Calculated properties

## amorphous In-Ga oxide (In:Ga = 1:1), O atom (bonded to 1 In and 2 Ga; 3.18 Å from the defect) at an O vacancy (charge +2; the missing O was bonded to 1 In and 2 Ga; nearest metals Ga at 1.8 Å, Ga at 2.3 Å, In at 2.5 Å, In at 3.1 Å and In at 3.4 Å)
r²SCAN results
remark: not checked against measurements; a learned potential made the glass; without the cell's charged background, about 0.2 eV higher per unit of positive charge; with the core hole its sign may differ
initial-state O 1s binding-energy shift (relative to its element's mean in the defect-free film): 0.00 eV
initial-state O 1s binding-energy shift (relative to the same atom without the defect): 0.09 eV

## amorphous indium zinc oxide with an atomic In:Zn ratio of 1:2, O atom (bonded to 2 In and 2 Zn; to 2 In and 3 Zn without the defect; 3.44 Å from the defect) at an O vacancy holding two H (charge +2; as one H on metal and a hydroxyl; the missing O was bonded to 2 In and 2 Zn; nearest metals In at 2.1 Å, Zn at 2.1 Å, Zn at 2.4 Å, In at 2.8 Å and Zn at 3.0 Å)
r²SCAN results
remark: not checked against measurements; a learned potential made the glass; without the cell's charged background, about 0.2 eV higher per unit of positive charge; with the core hole its sign may differ
initial-state O 1s binding-energy shift (relative to its element's mean in the defect-free film): -0.29 eV
initial-state O 1s binding-energy shift (relative to the same atom without the defect): 0.06 eV

## amorphous In-Ga oxide (In:Ga = 1:2), O atom (bonded to 2 In and 2 Ga; 3.65 Å from the defect) at interstitial H (charge +1; as a hydroxyl; nearest metals Ga at 2.3 Å, In at 2.7 Å, Ga at 3.1 Å, In at 3.3 Å and Ga at 3.3 Å)
r²SCAN results
remark: not checked against measurements; a learned potential made the glass; without the cell's charged background, about 0.2 eV higher per unit of positive charge; with the core hole its sign may differ
initial-state O 1s binding-energy shift (relative to its element's mean in the defect-free film): 0.51 eV
initial-state O 1s binding-energy shift (relative to the same atom without the defect): 0.08 eV

## amorphous multicomponent oxide with In, Ga and Zn cations in a mole ratio of 2:1:3, O atom (bonded to 1 In, 1 Ga and 2 Zn; to 1 In, 1 Ga and 3 Zn without the defect; 3.08 Å from the defect) at interstitial H (charge -1; as a hydroxyl; nearest metals Zn at 2.5 Å, In at 2.7 Å, Zn at 2.7 Å, Zn at 2.8 Å and In at 3.1 Å)
r²SCAN results
remark: not checked against measurements; a learned potential made the glass; metals trap two of the electrons, and in HSE06 such forms are almost never as stable as charge +1; includes a lasting rearrangement of the glass; without the cell's charged background, about 0.2 eV higher per unit of positive charge; with the core hole its sign may differ
initial-state O 1s binding-energy shift (relative to its element's mean in the defect-free film): 0.54 eV
initial-state O 1s binding-energy shift (relative to the same atom without the defect): 0.04 eV

## amorphous Ga2O3, O atom (bonded to 3 Ga; 3.32 Å from the defect) at an O vacancy (charge 0; the missing O was bonded to 3 Ga; nearest metals Ga at 1.4 Å, Ga at 1.7 Å, Ga at 2.3 Å, Ga at 3.3 Å and Ga at 3.4 Å)
r²SCAN results
remark: not checked against measurements; a learned potential made the glass; includes a lasting rearrangement of the glass; with the core hole its sign may differ
initial-state O 1s binding-energy shift (relative to its element's mean in the defect-free film): -0.03 eV
initial-state O 1s binding-energy shift (relative to the same atom without the defect): -0.42 eV

## amorphous multicomponent oxide with In, Ga and Zn cations in a mole ratio of 1:3:2, O atom (bonded to 1 In, 1 Ga and 1 Zn; 3.55 Å from the defect) at an O vacancy holding one H (charge -1; as H on metal; the missing O was bonded to 2 Ga and 2 Zn; nearest metals Ga at 1.8 Å, Zn at 2.2 Å, Ga at 2.4 Å, Zn at 3.3 Å and Ga at 3.6 Å)
r²SCAN results
remark: not checked against measurements; a learned potential made the glass; metals trap two of the electrons, and in HSE06 such forms are almost never as stable as charge +1; without the cell's charged background, about 0.2 eV higher per unit of positive charge; with the core hole its sign may differ
initial-state O 1s binding-energy shift (relative to its element's mean in the defect-free film): -0.08 eV
initial-state O 1s binding-energy shift (relative to the same atom without the defect): 0.00 eV

## amorphous In-Zn oxide (In:Zn = 2:1), O atom (bonded to 4 In and 1 Zn; to 4 In without the defect; 3.98 Å from the defect) at interstitial H (charge -1; as a hydroxyl; nearest metals Zn at 2.5 Å, Zn at 2.7 Å, In at 2.7 Å, In at 3.0 Å and In at 3.0 Å)
r²SCAN results
remark: not checked against measurements; a learned potential made the glass; the structure isn't a minimum in HSE06; it may ionize in a larger cell; metals trap two of the electrons, and in HSE06 such forms are almost never as stable as charge +1; includes a lasting rearrangement of the glass; without the cell's charged background, about 0.2 eV higher per unit of positive charge; with the core hole its sign may differ
initial-state O 1s binding-energy shift (relative to its element's mean in the defect-free film): 0.24 eV
initial-state O 1s binding-energy shift (relative to the same atom without the defect): 0.49 eV

## amorphous In-Ga-Zn oxide (In:Ga:Zn = 1:4:1), O atom (bonded to 1 In, 1 Ga and 1 Zn; 2.64 Å from the defect) at interstitial H (charge -1; as H on metal; nearest metals Ga at 1.6 Å, Ga at 1.8 Å, Zn at 2.8 Å, Ga at 3.1 Å and In at 3.2 Å)
r²SCAN results
remark: not checked against measurements; a learned potential made the glass; usually not the lowest form at this charge; without the cell's charged background, about 0.2 eV higher per unit of positive charge; with the core hole its sign may differ
initial-state O 1s binding-energy shift (relative to its element's mean in the defect-free film): -0.84 eV
initial-state O 1s binding-energy shift (relative to the same atom without the defect): 0.02 eV

## amorphous multicomponent oxide with In, Ga and Zn cations in a mole ratio of 4:1:1, O atom (bonded to 3 In and 1 Ga; 2.65 Å from the defect) at an O vacancy with one H 2.6 Å away (charge -1; as H on metal; the missing O was bonded to 3 In and 1 Zn; the metals nearest to the vacant site are Ga at 1.7 Å, In at 1.7 Å, In at 2.5 Å, In at 2.9 Å and Zn at 3.2 Å)
r²SCAN results
remark: not checked against measurements; a learned potential made the glass; metals trap two of the electrons, and in HSE06 such forms are almost never as stable as charge +1; without the cell's charged background, about 0.2 eV higher per unit of positive charge; with the core hole its sign may differ
initial-state O 1s binding-energy shift (relative to its element's mean in the defect-free film): 0.10 eV
initial-state O 1s binding-energy shift (relative to the same atom without the defect): -0.08 eV

## amorphous In-Ga-Zn oxide (In:Ga:Zn = 3:2:1), O atom (bonded to 2 In and 2 Ga; to 2 In and 1 Ga without the defect; 3.21 Å from the defect) at an O vacancy (charge 0; the missing O was bonded to 2 In and 1 Ga; nearest metals In at 1.7 Å, In at 1.9 Å, Ga at 2.6 Å, Ga at 3.1 Å and Ga at 3.4 Å)
r²SCAN results
remark: not checked against measurements; a learned potential made the glass; with the core hole its sign may differ
initial-state O 1s binding-energy shift (relative to its element's mean in the defect-free film): -0.14 eV
initial-state O 1s binding-energy shift (relative to the same atom without the defect): 0.01 eV

## amorphous In-Ga-Zn oxide (In:Ga:Zn = 2:1:2), O atom (bonded to 3 In and 1 Zn; 3.78 Å from the defect) at an O vacancy holding one H (charge -1; as H on metal; the missing O was bonded to 3 In and 1 Zn; nearest metals In at 1.8 Å, In at 2.2 Å, Zn at 2.2 Å, In at 2.3 Å and Zn at 3.7 Å)
r²SCAN results
remark: not checked against measurements; a learned potential made the glass; it may ionize in a larger cell; metals trap two of the electrons, and in HSE06 such forms are almost never as stable as charge +1; without the cell's charged background, about 0.2 eV higher per unit of positive charge; with the core hole its sign may differ
initial-state O 1s binding-energy shift (relative to its element's mean in the defect-free film): 0.28 eV
initial-state O 1s binding-energy shift (relative to the same atom without the defect): -0.15 eV

## amorphous multicomponent oxide with In, Ga and Zn cations in a mole ratio of 3:1:2, O atom (of a hydroxyl; neighbours Zn at 1.89 Å (which has 4 O), Zn at 1.97 Å (5 O); H at 0.968 Å; 0.97 Å from the defect) at interstitial H (charge -1; as a hydroxyl; nearest metals Zn at 2.4 Å, Zn at 2.5 Å, Ga at 2.9 Å, Ga at 3.2 Å and In at 3.3 Å)
r²SCAN results
remark: not checked against measurements; a learned potential made the glass; it may ionize in a larger cell; metals trap two of the electrons, and in HSE06 such forms are almost never as stable as charge +1; includes a lasting rearrangement of the glass; without the cell's charged background, about 0.2 eV higher per unit of positive charge; with the core hole its sign may differ
initial-state O 1s binding-energy shift (relative to its element's mean in the defect-free film): 0.23 eV
initial-state O 1s binding-energy shift (relative to the same atom without the defect): 0.50 eV

## amorphous Ga-Zn oxide (Ga:Zn = 5:1), O atom (bonded to 3 Ga and 1 Zn; to 3 Ga without the defect; 2.86 Å from the defect) at an O vacancy holding two H (charge 0; as two H on metals; the missing O was bonded to 3 Ga; nearest metals Ga at 1.9 Å, Ga at 2.1 Å, Ga at 2.6 Å, Ga at 3.0 Å and Ga at 3.4 Å)
r²SCAN results
remark: not checked against measurements; a learned potential made the glass; with the core hole its sign may differ
initial-state O 1s binding-energy shift (relative to its element's mean in the defect-free film): -0.03 eV
initial-state O 1s binding-energy shift (relative to the same atom without the defect): 0.06 eV

## amorphous In-Ga-Zn oxide (In:Ga:Zn = 3:1:1), O atom (bonded to 3 In and 1 Ga; 3.40 Å from the defect) at an O vacancy with one H 3.4 Å away (charge -1; as H on metal; the missing O was bonded to 2 In, 1 Ga and 1 Zn; the metals nearest to the vacant site are In at 1.9 Å, In at 1.9 Å, In at 2.5 Å, Zn at 2.5 Å and Ga at 3.3 Å)
r²SCAN results
remark: not checked against measurements; a learned potential made the glass; metals trap two of the electrons, and in HSE06 such forms are almost never as stable as charge +1; without the cell's charged background, about 0.2 eV higher per unit of positive charge; with the core hole its sign may differ
initial-state O 1s binding-energy shift (relative to its element's mean in the defect-free film): 0.04 eV
initial-state O 1s binding-energy shift (relative to the same atom without the defect): -0.11 eV

## amorphous indium zinc oxide with an atomic In:Zn ratio of 1:5, O atom (bonded to 4 Zn; to 5 Zn without the defect; 3.78 Å from the defect) at interstitial H (charge -1; as a hydroxyl; nearest metals Zn at 2.4 Å, Zn at 2.4 Å, Zn at 2.4 Å, Zn at 2.6 Å and Zn at 2.7 Å)
r²SCAN results
remark: not checked against measurements; a learned potential made the glass; metals trap two of the electrons, and in HSE06 such forms are almost never as stable as charge +1; includes a lasting rearrangement of the glass; without the cell's charged background, about 0.2 eV higher per unit of positive charge; with the core hole its sign may differ
initial-state O 1s binding-energy shift (relative to its element's mean in the defect-free film): -0.50 eV
initial-state O 1s binding-energy shift (relative to the same atom without the defect): -0.49 eV

## amorphous gallium zinc oxide with an atomic Ga:Zn ratio of 1:5, O atom (bonded to 1 Ga and 2 Zn; 2.69 Å from the defect) at an O vacancy (charge +2; the missing O was bonded to 2 Ga and 1 Zn; nearest metals Ga at 1.9 Å, Zn at 2.2 Å, Zn at 3.3 Å, Zn at 3.5 Å and Zn at 3.5 Å)
r²SCAN results
remark: not checked against measurements; a learned potential made the glass; includes a lasting rearrangement of the glass; without the cell's charged background, about 0.2 eV higher per unit of positive charge; with the core hole its sign may differ
initial-state O 1s binding-energy shift (relative to its element's mean in the defect-free film): -0.12 eV
initial-state O 1s binding-energy shift (relative to the same atom without the defect): 0.51 eV